DFT results

According to r2SCAN meta-GGA, InTiSeS (space group R3m, rhombohedral) (same cell size and shape as ZrInSeS) (remark: without LO-TO splitting) has a highest Γ-point phonon frequency of 318 cm-1.

At the HSE06 hybrid DFT level, AgAuMg₆ (space group I4/mmm, tetragonal) (remark: without LO-TO splitting) shows a highest Γ-point phonon frequency of 251 cm-1.

According to MACE-MPA-0 (machine-learned potential), MoV (space group P4/nmm, tetragonal) (remark: without LO-TO splitting) has a highest Γ-point phonon frequency of 309 cm-1.

According to DFT-LDA, ordered Sn₀.₃₇₅Si₀.₆₂₅ (space group P-43m, cubic) (remark: without LO-TO splitting) has a highest Γ-point phonon frequency of 435 cm-1.